DFT results

PBE gives InGaSe2 (I222) a volume of 26.6 Å3/atom.